Relaxed structures from a DFT study of an O vacancy near the interface of Si2N2O on Si(001)

They can include metastable forms and reference structures, such as a clean host or a free molecule. Learned potentials proposed many of the starting structures, and made any amorphous part.

A periodic cell (H8N50O24Si161, charge +2), relaxed in r2SCAN:
243
Lattice="11.5491 0 0 0 11.5491 0 -0.0578 0.2343 28.0609" pbc="T T T"
O 7.35 7.463 0.107
N 11.318 0.234 0.16
N 3.488 3.338 0.359
Si 6.529 11.474 0.636
Si 9.47 3.898 0.691
Si 1.377 0.334 0.874
Si 5.09 3.69 0.913
Si 5.893 7.613 0.871
Si 1.351 7.752 0.908
Si 9.695 0.097 0.969
Si 10.463 7.8 0.993
Si 2.06 4.024 1.13
Si 1.893 9.802 2.037
Si 5.799 1.796 2.106
Si 9.613 5.855 2.077
Si 5.955 9.641 2.094
Si 9.518 2.063 2.247
Si 5.594 5.695 2.198
Si 9.753 9.671 2.25
Si 1.671 2.085 2.412
Si 1.917 5.973 2.374
Si 3.894 9.756 3.37
Si 3.802 1.906 3.485
Si 7.646 5.803 3.451
Si 7.617 1.979 3.582
Si 11.464 5.771 3.597
Si 7.78 9.622 3.561
Si 0.091 9.75 3.611
Si 11.356 2.037 3.736
Si 3.828 5.919 3.689
Si 3.831 3.874 4.88
Si 7.668 3.929 4.904
Si 7.685 7.702 4.911
Si 11.532 7.763 4.918
Si 3.866 7.893 4.915
Si 3.833 11.587 4.893
Si 7.698 11.577 4.917
Si 11.514 0.074 5.018
Si 11.477 3.945 5.055
Si 1.93 0.072 6.298
Si 5.76 0.063 6.262
Si 1.929 3.89 6.278
Si 5.745 3.931 6.257
Si 9.541 3.928 6.339
Si 1.925 7.786 6.269
Si 5.773 7.805 6.295
Si 9.604 7.754 6.295
Si 9.58 11.598 6.337
Si 5.766 2.007 7.623
Si 1.942 5.831 7.615
Si 5.742 5.845 7.639
Si 1.928 1.992 7.662
Si 9.587 1.993 7.676
Si 9.592 5.843 7.687
Si 1.907 9.697 7.658
Si 5.771 9.722 7.668
Si 9.584 9.678 7.687
Si -0.012 2.005 9.001
Si 3.855 2.026 9.003
Si 7.665 2.012 9.024
Si 0.014 5.802 8.98
Si 3.831 5.82 9.015
Si 7.657 5.834 9.029
Si -0.012 9.697 9.02
Si 3.839 9.72 9.02
Si 7.668 9.726 9.057
Si 0.016 7.729 10.316
Si 3.837 7.761 10.333
Si -0.005 0.097 10.365
Si 3.847 0.125 10.37
Si 7.673 0.12 10.414
Si 0.006 3.906 10.397
Si 3.826 3.91 10.419
Si 7.674 3.911 10.421
Si 7.661 7.77 10.359
Si 9.631 7.729 11.639
Si 9.63 0.115 11.734
Si 1.925 0.176 11.725
Si 5.736 7.727 11.711
Si 1.925 7.768 11.692
Si 5.741 0.136 11.779
Si 1.904 3.911 11.816
Si 5.744 3.891 11.798
Si 9.631 3.903 11.767
Si 9.648 9.66 12.944
Si 1.917 9.753 12.947
Si 5.711 9.682 12.987
Si 5.764 5.824 13.121
Si 1.936 5.882 13.114
Si 9.597 5.867 13.066
Si 9.676 1.996 13.18
Si 1.905 2.01 13.26
Si 5.734 2.017 13.257
Si 7.694 9.537 14.205
Si 3.779 9.711 14.342
Si 0.022 9.844 14.293
Si 11.518 6.008 14.408
Si 7.753 1.955 14.531
Si 3.86 5.821 14.516
Si 7.699 5.777 14.475
Si 3.8 2.005 14.715
Si -0.01 2.061 14.704
Si 7.682 11.378 15.567
Si 7.614 7.748 15.736
Si 3.787 7.823 15.726
Si 0.001 8.018 15.681
Si 7.843 3.899 15.917
Si 0.023 4.208 15.867
Si 3.816 11.457 15.908
Si 11.454 11.518 15.948
Si 3.824 4.023 16.088
Si 9.574 8.234 16.909
Si 5.875 10.7 16.874
Si 1.878 7.898 17.127
Si 5.666 8.181 17.067
Si 5.911 3.682 17.239
Si 9.374 11.132 17.18
Si 9.761 4.433 17.346
Si 1.84 11.112 17.291
Si 1.825 4.67 17.359
O 9.246 1.007 18.016
N 1.93 9.472 18.03
N 9.116 9.6 18.044
N 1.714 6.334 18.05
N 6.096 2.21 18.263
H 10.102 3.357 18.3
O 5.333 7.273 18.429
O 1.536 3.511 18.5
Si 9.796 6.606 18.481
N 1.94 0.657 18.636
N 6.318 4.703 18.629
Si 6.178 0.508 18.703
N 8.28 7.168 19.09
Si 1.746 2.211 19.443
Si 5.51 5.985 19.433
Si 8.834 1.444 19.518
Si 6.656 3.275 19.518
Si 8.312 8.86 19.483
N 4.871 11.192 19.505
N 11.047 7.119 19.633
Si 3.356 0.356 19.701
Si 1.128 6.603 19.707
Si 1.709 9.516 19.764
N 7.465 0.488 19.901
H 7.919 6.682 19.907
O 6.819 9.383 19.904
N 3.397 2.056 19.982
N 8.254 3.016 19.985
N 4.111 5.155 20.011
O 0.127 9.736 20.079
O 10.121 1.131 20.444
N 2.115 7.947 20.377
Si 4.125 3.429 20.682
Si 10.876 8.467 20.73
Si 5.483 9.983 20.687
N 2.649 10.663 20.683
N 1.325 5.336 20.781
O 6.305 6.462 20.828
N 0.802 2.493 20.929
O 5.722 3.145 20.858
N 9.248 8.827 20.939
Si 2.987 5.489 21.251
N 4.731 8.552 21.39
Si 7.385 0.341 21.625
Si 10.856 2.017 21.589
Si 8.434 3.255 21.71
O 10.05 3.437 21.828
Si 1.319 3.915 21.776
Si 3.088 8.143 21.845
N 3.036 3.891 21.869
N 5.89 11.129 21.947
H 7.723 4.449 22.141
Si 5.911 7.438 22.098
O -0.005 8.219 22.193
Si 2.728 10.877 22.389
N 8.604 10.969 22.35
N 7.99 1.769 22.51
N 3.028 6.589 22.536
Si 8.663 9.291 22.48
N 7.153 8.476 22.733
O 1.306 11.488 22.85
N 2.703 9.291 23.048
Si 4.818 11.735 23.141
N 10.764 1.306 23.183
N 4.954 1.915 23.244
H 5.892 2.295 23.157
Si 9.098 0.689 23.401
N 0.789 4.256 23.427
N 5.37 6.385 23.458
H 6.729 8.886 23.568
Si 11.096 8.082 23.745
Si 0.832 1.071 23.891
O 7.93 6.067 23.865
N 10.519 6.506 23.931
N 9.729 9.137 23.904
N 2.188 2.135 23.968
Si 3.766 5.98 23.995
Si 3.845 2.612 24.288
N 3.487 4.32 24.436
Si 11.299 5.102 24.406
Si 6.509 5.961 24.608
Si 1.876 3.694 24.669
Si 2.2 9.363 24.674
Si 9.195 5.945 24.817
N 0.881 8.215 24.84
N 5.232 11.319 24.767
N 8.491 11.543 24.907
N 9.856 4.35 24.999
H 1.768 10.689 24.997
H 5.061 10.386 25.124
O 6.523 4.455 25.211
Si 9.193 10.021 25.281
N 3.203 6.783 25.42
O 0.568 0.713 25.455
O 6.416 7.092 25.787
O 3.428 9.296 25.81
N 0.661 5.523 25.857
Si 1.502 6.976 25.867
Si 5.382 0.94 26.018
N 4.131 2.092 25.956
N 6.836 1.924 26.103
O 8.075 9.174 26.118
O 8.906 6.669 26.246
Si 8.239 0.971 26.346
N 9.778 1.729 26.302
N 1.624 3.241 26.336
O 10.402 10.486 26.282
Si 9.743 3.424 26.421
Si 10.965 0.473 26.526
Si 6.848 3.593 26.569
Si 7.687 7.688 26.603
Si 3.535 7.922 26.676
Si 2.941 2.439 27.129
Si 0.776 4.418 27.246
N 8.346 3.854 27.344
N 1.966 7.638 27.404
O 5.449 11.625 27.416
O 5.773 4.204 27.575
H 10.009 8.174 27.641
N 10.766 3.975 27.68
O 2.414 1.02 27.789
O 4.693 7.983 27.768
N 8.133 0.29 28

A periodic cell (H8N50O24Si161), relaxed in r2SCAN:
243
Lattice="11.5491 0 0 0 11.5491 0 -0.0578 0.2343 28.0609" pbc="T T T"
O 7.339 7.454 0.105
N 11.309 0.224 0.156
N 3.484 3.328 0.354
Si 6.514 11.464 0.644
Si 9.462 3.887 0.7
Si 1.369 0.322 0.878
Si 5.088 3.685 0.912
Si 5.88 7.605 0.878
Si 1.339 7.744 0.914
Si 9.683 0.086 0.974
Si 10.456 7.788 0.993
Si 2.055 4.01 1.137
Si 1.882 9.794 2.027
Si 5.794 1.789 2.088
Si 9.603 5.846 2.071
Si 5.947 9.632 2.088
Si 9.508 2.047 2.241
Si 5.577 5.686 2.191
Si 9.741 9.663 2.244
Si 1.656 2.07 2.404
Si 1.906 5.962 2.371
Si 7.633 5.796 3.449
Si 3.884 9.745 3.37
Si 3.793 1.903 3.477
Si 7.605 1.972 3.579
Si 11.455 5.758 3.596
Si 7.771 9.608 3.563
Si 0.079 9.737 3.608
Si 11.344 2.03 3.734
Si 3.815 5.912 3.69
Si 3.823 3.865 4.867
Si 7.659 3.918 4.894
Si 7.672 7.693 4.908
Si 11.521 7.754 4.91
Si 3.857 7.885 4.909
Si 3.818 11.582 4.879
Si 7.687 11.57 4.907
Si 11.5 0.064 5.007
Si 11.463 3.932 5.046
Si 5.734 3.926 6.249
Si 1.916 0.063 6.291
Si 5.747 0.052 6.255
Si 1.918 3.883 6.267
Si 9.53 3.922 6.336
Si 9.594 7.741 6.294
Si 1.915 7.776 6.266
Si 5.76 7.794 6.298
Si 9.568 11.587 6.332
Si 5.756 2.001 7.612
Si 1.934 5.818 7.606
Si 5.73 5.833 7.637
Si 1.917 1.987 7.651
Si 9.574 1.985 7.669
Si 9.58 5.831 7.687
Si 1.893 9.69 7.652
Si 5.757 9.716 7.664
Si 9.57 9.668 7.684
Si 3.842 2.017 8.995
Si 7.653 2.001 9.019
Si 11.526 1.994 8.997
Si 0.007 5.794 8.978
Si 3.817 5.812 9.013
Si 7.646 5.828 9.029
Si 3.824 9.709 9.021
Si 11.525 9.685 9.019
Si 7.654 9.716 9.057
Si 0.006 7.715 10.319
Si 3.822 7.749 10.334
Si -0.018 0.089 10.365
Si 3.835 0.122 10.369
Si 7.66 0.114 10.414
Si -0.004 3.895 10.398
Si 3.816 3.901 10.419
Si 7.663 3.899 10.42
Si 7.645 7.759 10.363
Si 9.62 7.723 11.638
Si 9.618 0.104 11.733
Si 1.913 0.163 11.728
Si 5.719 7.722 11.711
Si 1.915 7.758 11.698
Si 5.727 0.126 11.778
Si 1.894 3.899 11.82
Si 5.733 3.881 11.797
Si 9.619 3.894 11.769
Si 9.636 9.65 12.948
Si 1.906 9.743 12.96
Si 5.695 9.674 12.99
Si 5.749 5.816 13.124
Si 1.925 5.873 13.123
Si 9.587 5.86 13.069
Si 9.667 1.983 13.185
Si 1.893 1.998 13.268
Si 5.724 2.011 13.262
Si 7.676 9.535 14.196
Si 3.774 9.703 14.347
Si 0.005 9.831 14.294
Si 11.504 5.999 14.41
Si 7.743 1.944 14.53
Si 3.853 5.81 14.52
Si 7.685 5.774 14.474
Si -0.023 2.046 14.706
Si 3.793 1.99 14.717
Si 7.682 11.364 15.573
Si 7.608 7.749 15.732
Si 3.779 7.814 15.734
Si -0.001 8.009 15.69
Si 7.833 3.892 15.916
Si 0.016 4.197 15.872
Si 3.805 11.447 15.92
Si 11.449 11.5 15.962
Si 3.815 4.012 16.095
Si 9.564 8.225 16.908
Si 5.872 10.694 16.871
Si 1.871 7.888 17.122
Si 5.663 8.177 17.063
Si 5.905 3.677 17.232
Si 9.366 11.123 17.173
Si 9.751 4.423 17.342
Si 1.838 11.103 17.285
Si 1.816 4.655 17.353
O 9.24 0.998 18.022
N 1.928 9.463 18.038
N 1.706 6.319 18.054
N 9.111 9.592 18.055
N 6.084 2.202 18.268
H 10.078 3.348 18.304
O 5.328 7.268 18.435
O 1.523 3.502 18.508
Si 9.785 6.598 18.472
N 1.931 0.647 18.642
N 6.309 4.695 18.634
Si 6.167 0.497 18.698
N 8.273 7.159 19.098
Si 1.736 2.2 19.442
Si 5.503 5.979 19.431
Si 8.822 1.435 19.517
Si 6.643 3.266 19.518
Si 8.306 8.853 19.478
N 4.862 11.188 19.515
N 11.036 7.11 19.636
Si 3.345 0.347 19.702
Si 1.117 6.591 19.698
Si 1.701 9.505 19.76
N 7.453 0.48 19.905
H 7.92 6.674 19.918
O 6.814 9.374 19.917
N 3.386 2.048 19.99
N 8.24 3.005 19.991
N 4.104 5.149 20.016
O 0.121 9.728 20.091
N 2.105 7.937 20.38
O 10.106 1.125 20.452
Si 4.114 3.423 20.683
Si 10.867 8.455 20.729
Si 5.475 9.979 20.689
N 2.64 10.653 20.687
N 1.313 5.329 20.784
O 6.293 6.454 20.832
N 0.791 2.485 20.934
O 5.711 3.139 20.862
N 9.24 8.817 20.942
Si 2.976 5.483 21.25
N 4.721 8.548 21.396
Si 7.376 0.332 21.625
Si 10.845 2.011 21.593
Si 8.42 3.243 21.711
O 10.036 3.429 21.834
Si 1.31 3.908 21.776
Si 3.076 8.136 21.845
N 3.026 3.886 21.871
N 5.883 11.119 21.954
H 7.711 4.437 22.145
Si 5.901 7.432 22.098
O -0.016 8.204 22.195
Si 2.716 10.868 22.389
N 8.596 10.961 22.352
N 7.978 1.76 22.516
N 3.019 6.582 22.538
Si 8.655 9.282 22.478
N 7.144 8.466 22.737
O 1.298 11.482 22.854
N 2.689 9.282 23.05
Si 4.806 11.726 23.143
N 10.753 1.298 23.186
N 4.94 1.907 23.244
H 5.878 2.287 23.158
Si 9.086 0.679 23.406
N 0.779 4.247 23.428
N 5.361 6.376 23.458
H 6.726 8.87 23.578
Si 11.085 8.07 23.746
Si 0.821 1.065 23.895
O 7.922 6.057 23.863
N 10.508 6.495 23.934
N 9.719 9.127 23.903
N 2.176 2.13 23.97
Si 3.757 5.972 23.996
Si 3.832 2.603 24.293
N 3.476 4.313 24.438
Si 11.289 5.091 24.408
Si 6.501 5.949 24.607
Si 1.864 3.69 24.677
Si 2.184 9.351 24.676
Si 9.185 5.932 24.818
N 0.87 8.2 24.84
N 5.218 11.312 24.768
N 8.476 11.533 24.908
N 9.846 4.339 24.999
H 1.741 10.673 24.999
H 5.046 10.38 25.127
O 6.519 4.442 25.204
Si 9.182 10.013 25.281
N 3.195 6.778 25.418
O 0.557 0.705 25.455
O 6.409 7.08 25.785
O 3.414 9.289 25.808
N 0.66 5.506 25.853
Si 1.494 6.963 25.871
Si 5.371 0.932 26.023
N 4.119 2.082 25.957
N 6.824 1.916 26.099
O 8.065 9.159 26.112
O 8.896 6.657 26.245
N 9.767 1.718 26.294
N 1.615 3.228 26.339
O 10.396 10.476 26.272
Si 8.227 0.96 26.354
Si 9.732 3.413 26.424
Si 10.956 0.465 26.532
Si 6.838 3.585 26.57
Si 7.677 7.676 26.607
Si 3.523 7.916 26.68
Si 2.932 2.428 27.138
N 8.335 3.843 27.343
Si 0.769 4.404 27.255
N 1.956 7.627 27.403
O 5.44 11.611 27.412
O 5.76 4.208 27.563
H 10.005 8.167 27.639
N 10.755 3.968 27.676
O 2.403 1.003 27.781
O 4.688 7.981 27.76
N 8.12 0.278 27.993

A periodic cell (H8N50O24Si161, charge +1, net moment 1 μB), relaxed in r2SCAN:
243
Lattice="11.5491 0 0 0 11.5491 0 -0.0578 0.2343 28.0609" pbc="T T T"
O 7.349 7.464 0.104
N 11.319 0.235 0.156
N 3.491 3.339 0.354
Si 6.527 11.475 0.638
Si 9.471 3.899 0.693
Si 1.378 0.334 0.873
Si 5.094 3.693 0.91
Si 5.891 7.615 0.872
Si 1.35 7.754 0.909
Si 9.694 0.097 0.969
Si 10.464 7.8 0.991
Si 2.062 4.023 1.131
Si 1.892 9.804 2.029
Si 5.802 1.799 2.094
Si 9.613 5.857 2.072
Si 5.956 9.642 2.088
Si 9.518 2.061 2.242
Si 5.59 5.696 2.192
Si 9.752 9.673 2.244
Si 1.668 2.084 2.405
Si 1.916 5.974 2.37
Si 7.645 5.806 3.447
Si 3.894 9.757 3.367
Si 3.803 1.911 3.478
Si 7.616 1.982 3.578
Si 11.465 5.771 3.594
Si 7.78 9.621 3.559
Si 0.09 9.749 3.607
Si 11.355 2.04 3.733
Si 3.826 5.922 3.687
Si 3.831 0.042 4.883
Si 3.832 3.876 4.871
Si 7.668 3.929 4.896
Si 7.684 7.704 4.907
Si 11.531 7.765 4.912
Si 3.867 7.895 4.91
Si 7.697 11.579 4.909
Si 11.512 0.075 5.01
Si 11.475 3.944 5.048
Si 1.928 0.074 6.292
Si 5.759 0.064 6.256
Si 1.928 3.893 6.27
Si 5.744 3.935 6.25
Si 9.54 3.931 6.335
Si 1.925 7.787 6.265
Si 5.771 7.805 6.294
Si 9.604 7.754 6.292
Si 9.579 11.598 6.332
Si 5.766 2.01 7.615
Si 1.943 5.831 7.608
Si 5.741 5.845 7.635
Si 1.927 1.996 7.653
Si 9.586 1.995 7.67
Si 9.591 5.843 7.685
Si 1.905 9.7 7.652
Si 5.769 9.725 7.663
Si 9.582 9.679 7.683
Si -0.013 2.006 8.997
Si 3.854 2.028 8.997
Si 7.663 2.013 9.019
Si 0.016 5.804 8.976
Si 3.829 5.822 9.012
Si 7.656 5.837 9.027
Si -0.013 9.697 9.017
Si 3.836 9.721 9.018
Si 7.666 9.727 9.054
Si 0.016 7.728 10.315
Si 3.834 7.761 10.331
Si -0.006 0.099 10.363
Si 3.846 0.13 10.367
Si 7.672 0.123 10.411
Si 0.006 3.907 10.395
Si 3.826 3.911 10.417
Si 7.673 3.911 10.418
Si 7.658 7.771 10.359
Si 9.631 7.732 11.636
Si 9.629 0.116 11.731
Si 1.924 0.176 11.724
Si 5.732 7.731 11.708
Si 1.925 7.769 11.693
Si 5.739 0.138 11.776
Si 1.904 3.911 11.815
Si 5.743 3.892 11.795
Si 9.63 3.905 11.765
Si 9.647 9.661 12.943
Si 5.708 9.684 12.986
Si 1.917 9.754 12.951
Si 5.762 5.826 13.12
Si 1.935 5.883 13.115
Si 9.597 5.869 13.065
Si 9.677 1.996 13.18
Si 1.904 2.01 13.262
Si 5.734 2.02 13.257
Si 7.69 9.542 14.197
Si 3.781 9.713 14.342
Si 0.018 9.844 14.291
Si 11.516 6.01 14.406
Si 7.753 1.956 14.528
Si 3.861 5.822 14.515
Si 7.697 5.781 14.472
Si 3.801 2.004 14.714
Si -0.012 2.059 14.703
Si 7.687 11.377 15.568
Si 3.788 7.824 15.727
Si 7.616 7.755 15.731
Si 0.005 8.02 15.683
Si 7.843 3.901 15.913
Si 0.024 4.208 15.867
Si 3.815 11.458 15.912
Si 11.456 11.515 15.953
Si 3.825 4.024 16.089
Si 9.574 8.235 16.906
Si 5.879 10.703 16.87
Si 1.879 7.899 17.122
Si 5.669 8.185 17.062
Si 5.912 3.685 17.233
Si 9.375 11.133 17.174
Si 9.761 4.434 17.341
Si 1.844 11.114 17.285
Si 1.825 4.668 17.353
O 9.248 1.008 18.016
N 1.715 6.332 18.05
N 1.934 9.474 18.031
N 9.118 9.602 18.047
N 6.095 2.212 18.262
H 10.095 3.358 18.298
O 5.336 7.276 18.429
O 1.534 3.512 18.502
Si 9.795 6.608 18.474
N 1.94 0.658 18.636
N 6.318 4.705 18.629
Si 6.177 0.508 18.698
N 8.281 7.169 19.092
Si 1.746 2.212 19.44
Si 5.512 5.988 19.429
Si 8.832 1.445 19.515
Si 6.654 3.276 19.515
Si 8.314 8.862 19.478
N 4.87 11.196 19.508
N 11.046 7.12 19.632
Si 3.356 0.358 19.699
Si 1.127 6.603 19.7
Si 1.71 9.517 19.759
N 7.463 0.49 19.901
H 7.925 6.684 19.911
O 6.821 9.385 19.908
N 3.396 2.058 19.983
N 8.252 3.016 19.985
N 4.112 5.158 20.011
O 0.128 9.738 20.082
O 10.118 1.133 20.446
N 2.115 7.948 20.376
Si 4.125 3.432 20.68
Si 10.876 8.467 20.727
Si 5.484 9.987 20.685
N 2.649 10.664 20.682
N 1.324 5.338 20.78
O 6.303 6.464 20.828
N 0.801 2.495 20.929
O 5.722 3.148 20.857
N 9.248 8.828 20.938
Si 2.986 5.492 21.248
N 4.73 8.556 21.39
Si 7.385 0.343 21.622
Si 10.855 2.02 21.588
Si 8.431 3.255 21.707
O 10.048 3.439 21.828
Si 1.32 3.917 21.774
Si 3.087 8.146 21.842
N 3.036 3.895 21.868
N 5.891 11.13 21.948
H 7.722 4.449 22.14
Si 5.911 7.441 22.095
O -0.006 8.217 22.192
N 8.605 10.971 22.349
Si 2.727 10.879 22.386
N 7.988 1.77 22.511
N 3.029 6.591 22.535
Si 8.664 9.293 22.476
N 7.153 8.478 22.732
O 1.307 11.491 22.849
N 2.701 9.293 23.046
Si 4.817 11.737 23.139
N 10.763 1.308 23.182
N 4.951 1.917 23.241
H 5.89 2.297 23.155
Si 9.097 0.69 23.401
N 0.789 4.258 23.425
N 5.37 6.386 23.455
H 6.732 8.884 23.57
Si 11.095 8.082 23.743
Si 0.831 1.074 23.891
O 7.931 6.068 23.861
N 10.518 6.507 23.93
N 9.729 9.138 23.901
N 2.187 2.138 23.966
Si 3.766 5.982 23.993
Si 3.844 2.614 24.288
N 3.486 4.322 24.434
Si 11.299 5.102 24.405
Si 6.51 5.961 24.605
Si 1.875 3.698 24.67
Si 2.197 9.363 24.672
Si 9.195 5.944 24.815
N 0.881 8.213 24.837
N 5.229 11.322 24.765
N 8.488 11.544 24.905
N 9.856 4.351 24.996
H 1.76 10.687 24.995
H 5.058 10.389 25.122
O 6.526 4.454 25.205
Si 9.192 10.023 25.279
N 3.204 6.786 25.417
O 0.568 0.715 25.453
O 6.417 7.092 25.783
O 3.427 9.298 25.806
N 0.665 5.521 25.853
Si 1.503 6.976 25.867
Si 5.381 0.942 26.018
N 4.13 2.093 25.954
N 6.835 1.926 26.099
O 8.075 9.172 26.113
O 8.906 6.668 26.243
Si 8.238 0.971 26.348
N 9.777 1.73 26.295
N 1.625 3.241 26.335
O 10.404 10.487 26.274
Si 9.743 3.425 26.42
Si 10.965 0.475 26.527
Si 6.848 3.595 26.567
Si 7.687 7.688 26.603
Si 3.534 7.925 26.675
Si 2.941 2.44 27.131
Si 0.778 4.417 27.248
N 8.345 3.854 27.341
N 1.966 7.639 27.401
O 5.45 11.624 27.412
O 5.771 4.212 27.567
H 10.012 8.176 27.638
N 10.765 3.978 27.675
O 2.413 1.018 27.782
O 4.696 7.988 27.761
N 8.132 0.29 27.994

A periodic cell (H8N50O24Si161), relaxed in HSE06:
243
Lattice="11.5491 0 0 0 11.5491 0 -0.0578 0.2343 28.0609" pbc="T T T"
O 7.332 7.473 0.095
N 11.318 0.226 0.151
N 3.497 3.325 0.364
Si 6.528 11.483 0.643
Si 9.48 3.893 0.706
Si 1.375 0.324 0.876
Si 5.095 3.684 0.93
Si 5.878 7.617 0.87
Si 1.343 7.742 0.912
Si 9.695 0.095 0.967
Si 10.46 7.792 1.011
Si 2.07 4.01 1.139
Si 1.883 9.796 2.027
Si 5.806 1.793 2.105
Si 9.611 5.848 2.084
Si 5.953 9.644 2.083
Si 9.522 2.051 2.243
Si 5.583 5.697 2.193
Si 9.748 9.675 2.248
Si 1.665 2.071 2.404
Si 1.914 5.965 2.371
Si 3.889 9.753 3.367
Si 3.8 1.906 3.48
Si 7.638 5.803 3.453
Si 7.62 1.979 3.586
Si 11.464 5.763 3.599
Si 7.775 9.617 3.561
Si 0.085 9.743 3.61
Si 11.355 2.035 3.738
Si 3.821 5.921 3.692
Si 3.831 3.871 4.865
Si 7.668 3.926 4.898
Si 7.678 7.701 4.908
Si 11.527 7.76 4.911
Si 3.863 7.895 4.909
Si 3.824 11.586 4.882
Si 7.695 11.575 4.909
Si 11.509 0.07 5.009
Si 11.473 3.937 5.05
Si 5.74 3.932 6.249
Si 1.923 0.069 6.293
Si 5.754 0.058 6.254
Si 1.928 3.889 6.268
Si 9.539 3.93 6.338
Si 9.601 7.748 6.294
Si 1.921 7.784 6.266
Si 5.766 7.801 6.297
Si 9.576 11.592 6.333
Si 5.762 2.006 7.611
Si 1.941 5.825 7.605
Si 5.736 5.84 7.635
Si 1.924 1.994 7.651
Si 9.581 1.991 7.668
Si 9.586 5.839 7.687
Si 1.899 9.697 7.653
Si 5.763 9.722 7.664
Si 9.577 9.674 7.684
Si -0.016 2.001 8.996
Si 3.848 2.024 8.995
Si 7.659 2.007 9.018
Si 0.015 5.801 8.977
Si 3.823 5.819 9.012
Si 7.652 5.835 9.028
Si -0.017 9.692 9.02
Si 3.83 9.717 9.019
Si 7.661 9.722 9.056
Si 0.013 7.722 10.318
Si 3.828 7.757 10.331
Si -0.012 0.096 10.364
Si 3.841 0.129 10.367
Si 7.666 0.12 10.413
Si 0.002 3.902 10.397
Si 3.821 3.908 10.418
Si 7.668 3.906 10.418
Si 7.651 7.766 10.362
Si 9.626 7.729 11.635
Si 9.623 0.111 11.731
Si 1.918 0.17 11.725
Si 5.724 7.732 11.708
Si 1.922 7.764 11.696
Si 5.732 0.134 11.776
Si 1.9 3.905 11.819
Si 5.738 3.889 11.795
Si 9.624 3.9 11.767
Si 9.644 9.656 12.945
Si 1.914 9.749 12.957
Si 5.7 9.682 12.988
Si 5.753 5.826 13.117
Si 1.93 5.879 13.12
Si 9.592 5.867 13.066
Si 9.672 1.989 13.182
Si 1.898 2.003 13.266
Si 5.728 2.018 13.259
Si 7.682 9.544 14.19
Si 3.779 9.707 14.345
Si 0.013 9.838 14.29
Si 11.509 6.007 14.407
Si 7.747 1.953 14.525
Si 3.858 5.816 14.515
Si 7.687 5.786 14.465
Si -0.018 2.049 14.704
Si 3.797 1.993 14.713
Si 7.685 11.371 15.57
Si 3.781 7.819 15.732
Si 7.613 7.76 15.725
Si 0.003 8.018 15.687
Si 7.831 3.905 15.905
Si 0.019 4.203 15.867
Si 3.809 11.448 15.918
Si 11.455 11.502 15.961
Si 3.819 4.016 16.087
Si 9.566 8.239 16.904
Si 5.876 10.693 16.869
Si 1.874 7.891 17.122
Si 5.67 8.178 17.056
Si 5.909 3.675 17.23
Si 9.37 11.128 17.167
Si 9.745 4.442 17.325
Si 1.82 4.657 17.348
Si 1.846 11.102 17.289
O 9.247 0.996 18.024
N 1.71 6.322 18.05
N 1.934 9.464 18.038
N 9.115 9.601 18.047
N 6.092 2.202 18.262
H 10.049 3.368 18.29
O 5.343 7.259 18.419
O 1.534 3.496 18.494
Si 9.79 6.612 18.465
N 1.945 0.646 18.646
N 6.312 4.689 18.63
Si 6.173 0.499 18.697
N 8.281 7.172 19.093
Si 1.748 2.204 19.441
Si 5.51 5.977 19.423
Si 8.827 1.436 19.515
Si 6.648 3.261 19.514
Si 8.316 8.865 19.471
N 4.871 11.193 19.514
N 11.044 7.11 19.629
Si 3.354 0.348 19.703
Si 1.125 6.593 19.694
Si 1.713 9.505 19.759
N 7.456 0.487 19.904
H 7.918 6.689 19.908
O 6.825 9.388 19.917
N 3.392 2.05 19.991
N 8.247 3.006 19.983
N 4.113 5.146 20.01
O 0.137 9.724 20.096
O 10.112 1.133 20.448
N 2.115 7.935 20.376
Si 4.123 3.427 20.677
Si 10.876 8.453 20.723
Si 5.487 9.991 20.69
N 2.658 10.648 20.688
N 1.328 5.331 20.779
O 6.292 6.459 20.823
N 0.799 2.492 20.927
O 5.717 3.138 20.856
N 9.252 8.831 20.931
Si 2.986 5.488 21.243
N 4.733 8.559 21.395
Si 7.385 0.339 21.623
Si 10.852 2.017 21.586
Si 8.429 3.24 21.701
O 10.043 3.431 21.825
Si 1.323 3.91 21.776
Si 3.089 8.144 21.835
N 3.038 3.893 21.869
N 5.891 11.132 21.956
H 7.72 4.433 22.14
Si 5.908 7.436 22.09
O -0.023 8.19 22.192
Si 2.731 10.866 22.391
N 8.602 10.965 22.351
N 7.993 1.76 22.508
N 3.044 6.588 22.525
Si 8.665 9.287 22.468
N 7.159 8.462 22.727
O 1.326 11.504 22.852
N 2.69 9.28 23.044
Si 4.817 11.735 23.147
N 10.766 1.301 23.175
N 4.939 1.914 23.25
H 5.871 2.299 23.152
Si 9.1 0.684 23.397
N 0.784 4.255 23.421
N 5.373 6.384 23.457
H 6.751 8.846 23.579
Si 11.085 8.07 23.742
Si 0.832 1.079 23.89
O 7.932 6.05 23.868
N 9.727 9.135 23.895
N 2.174 2.154 23.974
Si 3.768 5.982 23.988
N 10.51 6.5 23.952
Si 3.828 2.615 24.294
N 3.48 4.327 24.437
Si 11.293 5.092 24.404
Si 6.511 5.965 24.611
Si 1.866 3.716 24.688
Si 2.181 9.345 24.668
Si 9.189 5.933 24.831
N 0.872 8.192 24.833
N 5.226 11.327 24.773
N 8.496 11.55 24.905
N 9.858 4.348 25.01
H 1.719 10.664 24.979
H 5.032 10.403 25.138
O 6.525 4.471 25.236
Si 9.194 10.027 25.272
O 0.562 0.705 25.445
N 3.203 6.795 25.406
N 0.699 5.484 25.832
O 6.42 7.113 25.769
O 3.402 9.3 25.809
Si 1.506 6.96 25.859
Si 5.386 0.954 26.019
N 4.128 2.096 25.956
N 6.842 1.932 26.096
O 8.084 9.171 26.105
N 9.782 1.728 26.297
N 1.629 3.226 26.345
O 8.892 6.664 26.25
O 10.403 10.485 26.266
Si 8.242 0.973 26.354
Si 9.748 3.421 26.433
Si 10.965 0.47 26.526
Si 6.856 3.595 26.583
Si 7.684 7.695 26.601
Si 3.519 7.926 26.676
Si 2.943 2.43 27.143
Si 0.788 4.401 27.255
N 8.355 3.847 27.353
N 1.955 7.622 27.396
O 5.456 11.642 27.413
O 5.785 4.195 27.593
N 10.77 3.983 27.68
H 10.003 8.16 27.658
O 2.413 1.008 27.787
O 4.681 7.983 27.758
N 8.132 0.294 27.992
